DFT results

- Mo₃Ge₆H (C2), non-spin-polarized: DFT (r2SCAN) calculated density 8.53 g cm⁻³, cohesive energy 4.14 eV/atom, DOS at EF 0.432 per eV per atom
- In₈Al₄SbAs₁₁ (P1): r2SCAN+rVV10 calculated density 5.13 g cm⁻³, cohesive energy 3.44 eV/atom